Calculated properties

With DFT (r2SCAN), we obtain for Ir [Fm-3m] (biaxial tension, ε$_{xx}$ = ε$_{yy}$, σ$_{zz}$ = 0, z ⊥ (110)) a stiffness of the softest long-wavelength acoustic mode at 4% biaxial strain of 141.4 GPa and a stiffness of the softest long-wavelength acoustic mode at 6% biaxial strain of 119.8 GPa.
With optB88-vdW//rev-vdW-DF2, we obtain for CC(O)CHC(C)O* → CHC(C)O* + CCO* on Rh(211) (remark: not checked against measurements) a reaction energy with each species adsorbed separately of 0.11 eV.